With LAK, we obtain for K$_{7}$LiO$_{4}$ (potassium lithium oxide) (#215) (remark: doubtful: it includes the strain energy of another functional's geometry) a mixing energy relative to Li$_{2}$O and K$_{2}$O in the Fm$\bar{3}$m structure of 121.8 meV per atom.